Within DFT (r2SCAN), a neutral hydrogen interstitial in monoclinic Ga2La2Zn [C2/m, #12] (pure-element reservoirs, 30-atom supercell) is found to have a formation energy of -1.0 eV. orthorhombic Ba3CaSr2 [Cmmm, #65] was studied in DFT (PBEsol), where its density of states within about 0.2 eV of the Fermi level equals 1.293 states/eV per atom, its shear modulus (Hill average) equals 6.33 GPa, its Young's modulus (Hill average) equals 15.91 GPa, its Poisson's ratio (Hill average) equals 0.256, its longitudinal speed of sound in a polycrystal equals 2.415 km/s and its transverse speed of sound in a polycrystal equals 1.383 km/s. Within RS-DDH, selenium on the iodine site (site 1 of 2) in rhombohedral CsI6Rb2Y [R3, #146] (1 in every 18 substituted) (remark: doubtful) is found to have a calculated widest gap near the Fermi level of 3.284 eV. Zirconium on the calcium site in hexagonal CaS2Y [P6_3/mmc, #194] (1 in every 8 substituted) was studied in hybrid DFT (HSE06) (remark: doubtful: the average over energy may be far from the value at the Fermi level itself, and can even change the other way), where its density of states within about 0.4 eV of the Fermi level equals 0.302 states/eV per atom.